DFT results

We ran DFT-r2SCAN on a Ga atom (bonded to 4 O; 3.46 Å from the defect) at interstitial H (charge -1; as H on metal; nearest metals Zn at 1.7 Å, Zn at 1.7 Å, Ga at 2.8 Å, Zn at 3.4 Å and Ga at 3.5 Å) in InGaZnO4 with an amorphous structure (remark: such values missed their lab check; a learned potential made the glass; usually not the lowest form at this charge; includes a lasting rearrangement of the glass) and found that its quadrupole interaction constant C_Q of the ⁷¹Ga nucleus is -17.2 MHz and its asymmetry parameter of the nuclear quadrupole interaction is 0.51.
When a Ga atom (bonded to 4 O; 2.34 Å from the defect) at interstitial H (charge -1; as a hydroxyl; nearest metals Ga at 2.3 Å, Zn at 2.3 Å, In at 2.6 Å, Ga at 2.8 Å and Ga at 3.0 Å) in amorphous In-Ga-Zn-O (In:Ga:Zn = 1:2:1) is calculated with HSE06 on r2SCAN geometries (remark: such values missed their lab check; a learned potential made the glass; it may ionize in a larger cell; metals trap two of the electrons, and in HSE06 such forms are almost never as stable as charge +1), the quadrupole interaction constant C_Q of the ⁷¹Ga nucleus is -16.8 MHz.
When a Ga atom (bonded to 5 O; to 6 O without the defect; 2.23 Å from the defect) at an O vacancy holding two H (charge +2; as one H on metal and a hydroxyl; the missing O was bonded to 4 Ga; nearest metals Ga at 1.8 Å, Ga at 2.1 Å, Ga at 2.2 Å, Ga at 2.4 Å and Ga at 3.3 Å) in Ga2O3 with an amorphous structure is calculated with DFT-r2SCAN (remark: such values missed their lab check; a learned potential made the glass), the quadrupole interaction constant C_Q of the ⁷¹Ga nucleus is -12.1 MHz and the asymmetry parameter of the nuclear quadrupole interaction is 0.45.